Computed values

- OH-terminated amorphous SiO2 (4.1 OH nm⁻²), reaction O-[C4H12NSi]* + HfCp2Cl2 → O-Hf(C5H5)2Cl* + [C4H12NSi]Cl (HfCp2Cl2 = dichlorobis(cyclopentadienyl)hafnium) at a full inhibitor layer of bis(dimethylamino)dimethylsilane (bound by SiMe2(NMe2)2 + H* → SiC4H12N* + C2H7N; 2.1 per nm²), less one molecule per cell,, lateral cell area 1.45 nm², under 10 Pa of gas: transition-state theory on HSE06-D3(BJ)//r2SCAN+rVV10 (remark: not checked against measurements; a spectator ligand has slipped on or left its metal; one patch of a glass that a learned potential made; the reference layer relaxed to a lower form; the slab has a lower form; with estimated vibrations) log10 of the forward rate constant from the adsorbed state (s⁻¹) at 250 °C -18.6